Relaxed structures from a DFT study of Ge on P's site in GaP (F-43m)

They can include metastable forms, forms that only their symmetry keeps from distorting, and reference structures, such as a clean host or a free molecule. Many lattices were held, and may come from another functional. Learned potentials proposed many of the starting structures, and made any amorphous part.

A supercell with the defect (108 Ga, 1 Ge and 107 P atoms, charge -1), relaxed in r2SCAN:
216
Lattice="0 0 16.3558 0 16.3559 0 -16.3559 0 0" pbc="T T T"
Ga -10.904 0 -0.001
Ga -0.001 0.012 0
Ga -13.642 2.727 0
Ga -8.174 2.726 0.001
Ga -10.907 5.451 0
Ga -5.439 5.451 0.001
Ga -13.619 8.189 0.006
Ga -8.177 8.177 -0.001
Ga -2.725 8.165 0.001
Ga -10.9 10.908 -0.001
Ga -5.451 10.903 -0.001
Ga 0 10.9 0.001
Ga -13.63 13.63 -0.001
Ga -8.182 13.626 -0.001
Ga -2.725 13.633 0.001
Ga -5.463 16.345 0.006
P -14.975 1.345 1.374
P -4.108 1.344 1.351
P -9.541 1.363 1.363
P -12.271 4.089 1.363
P -6.811 4.089 1.363
Ge -1.364 4.09 1.362
P -14.974 6.834 1.352
P -9.541 6.815 1.363
P -4.106 6.833 1.375
P -1.363 9.537 1.363
P -12.255 9.552 1.364
P -6.826 9.552 1.362
P -14.993 12.267 1.363
P -9.541 12.267 1.363
P -4.089 12.267 1.363
P -12.256 14.982 1.362
P -6.826 14.982 1.364
P -1.363 14.997 1.363
Ga -8.178 0 2.727
Ga -2.726 0.012 2.725
Ga -16.352 2.722 2.729
Ga -10.908 2.727 2.725
Ga -5.44 2.726 2.726
Ga -13.642 5.452 2.725
Ga -8.174 5.451 2.726
Ga -2.73 5.456 2.732
Ga -10.904 8.178 2.727
Ga -5.462 8.188 2.72
Ga 0 8.166 2.725
Ga -13.63 10.904 2.727
Ga -8.182 10.908 2.727
Ga -2.725 10.9 2.726
Ga -10.9 13.627 2.726
Ga -5.452 13.63 2.727
Ga -0.001 13.633 2.725
Ga -13.62 16.346 2.72
P -1.352 1.345 4.107
P -12.266 1.361 4.091
P -6.815 1.364 4.088
P -14.975 4.078 4.107
P -9.541 4.089 4.089
P -4.108 4.1 4.108
P -12.267 6.814 4.088
P -6.817 6.817 4.092
P -1.374 6.834 4.108
P -14.994 9.541 4.088
P -9.541 9.542 4.091
P -4.091 9.543 4.092
P -12.266 12.267 4.09
P -6.816 12.267 4.091
P -1.363 12.267 4.089
P -14.991 14.992 4.091
P -9.541 14.992 4.09
P -4.088 14.993 4.088
Ga -2.726 2.727 5.44
Ga -0.001 5.452 5.439
Ga -10.904 0.001 5.451
Ga -5.451 0.001 5.45
Ga -13.62 2.732 5.462
Ga -8.178 2.725 5.452
Ga -5.463 5.446 5.463
Ga -10.904 5.453 5.451
Ga -13.631 8.177 5.45
Ga -8.178 8.177 5.452
Ga -2.72 8.189 5.463
Ga -10.905 10.903 5.452
Ga -5.452 10.904 5.452
Ga 0.001 10.904 5.452
Ga -13.631 13.63 5.451
Ga -8.177 13.631 5.452
Ga -2.727 13.63 5.452
Ga -0.006 16.346 5.462
P -14.991 1.361 6.816
P -9.541 1.362 6.816
P -4.088 1.364 6.815
P -12.256 4.09 6.826
P -6.826 4.088 6.826
P -1.363 4.089 6.811
P -14.994 6.814 6.814
P -9.541 6.816 6.816
P -4.091 6.817 6.817
P -12.267 9.541 6.815
P -6.815 9.541 6.816
P -1.362 9.553 6.826
P -14.991 12.267 6.816
P -9.541 12.267 6.815
P -4.09 12.267 6.816
P -12.267 14.993 6.815
P -6.815 14.993 6.815
P -1.364 14.982 6.826
Ga -13.631 0.001 8.178
Ga -8.177 0 8.177
Ga -2.727 0 8.178
Ga -10.9 2.726 8.181
Ga -5.452 2.725 8.178
Ga -0.001 2.727 8.174
Ga -13.63 5.453 8.178
Ga -8.182 5.453 8.182
Ga -2.725 5.452 8.175
Ga -10.904 8.178 8.177
Ga -5.451 8.177 8.178
Ga 0.001 8.178 8.178
Ga -13.63 10.903 8.177
Ga -8.178 10.904 8.178
Ga -2.727 10.908 8.182
Ga -10.904 13.63 8.178
Ga -5.452 13.63 8.177
Ga 0.001 13.627 8.181
P -12.266 1.362 9.541
P -6.816 1.361 9.541
P -1.363 1.363 9.541
P -14.993 4.089 9.541
P -9.541 4.089 9.541
P -4.089 4.089 9.541
P -12.266 6.816 9.541
P -6.816 6.816 9.541
P -1.363 6.815 9.541
P -14.991 9.542 9.541
P -9.541 9.541 9.541
P -4.09 9.541 9.541
P -12.266 12.267 9.541
P -6.815 12.267 9.541
P -1.363 12.267 9.541
P -14.991 14.992 9.541
P -9.541 14.993 9.541
P -4.09 14.992 9.541
Ga -10.905 0 10.904
Ga -5.451 0 10.904
Ga 0.001 0 10.904
Ga -13.63 2.725 10.904
Ga -8.181 2.725 10.9
Ga -2.725 2.726 10.907
Ga -10.9 5.453 10.9
Ga -5.451 5.453 10.905
Ga 0 5.451 10.907
Ga -13.63 8.177 10.904
Ga -8.177 8.178 10.905
Ga -2.727 8.177 10.905
Ga -10.904 10.904 10.904
Ga -5.452 10.903 10.905
Ga 0.001 10.908 10.9
Ga -13.63 13.631 10.904
Ga -8.178 13.63 10.904
Ga -2.727 13.626 10.9
P -14.994 1.364 12.267
P -9.541 1.361 12.266
P -4.091 1.36 12.265
P -12.255 4.088 12.255
P -6.826 4.09 12.256
P -1.363 4.089 12.271
P -14.99 6.818 12.265
P -9.54 6.816 12.266
P -4.087 6.813 12.268
P -12.266 9.541 12.267
P -6.814 9.54 12.268
P -1.363 9.552 12.256
P -14.991 12.267 12.266
P -9.541 12.267 12.267
P -4.09 12.266 12.266
P -12.267 14.993 12.267
P -6.815 14.992 12.267
P -1.362 14.981 12.255
Ga -13.631 0.002 13.631
Ga -8.178 0 13.63
Ga -10.904 2.725 13.63
Ga -5.462 2.732 13.62
Ga 0 2.726 13.642
Ga -13.619 5.446 13.619
Ga -8.177 5.453 13.631
Ga -2.725 5.451 13.643
Ga -10.903 8.177 13.63
Ga -5.45 8.176 13.632
Ga -0.006 8.188 13.619
Ga -13.63 10.904 13.63
Ga -8.177 10.903 13.63
Ga -2.727 10.903 13.63
Ga -10.905 13.63 13.629
Ga -5.451 13.63 13.63
Ga 0.001 13.63 13.63
Ga -2.72 16.345 13.619
P -1.374 1.344 14.974
P -12.267 1.364 14.994
P -6.816 1.36 14.99
P -14.974 4.1 14.974
P -9.541 4.089 14.993
P -4.107 4.077 14.975
P -12.265 6.817 14.99
P -6.814 6.813 14.995
P -1.351 6.833 14.975
P -14.99 9.542 14.99
P -9.54 9.541 14.992
P -4.087 9.54 14.995
P -12.266 12.267 14.991
P -6.816 12.266 14.992
P -1.363 12.267 14.993
P -14.994 14.993 14.994
P -9.541 14.992 14.991
P -4.091 14.991 14.99
Ga -2.73 2.72 16.352
Ga -16.35 5.456 16.352
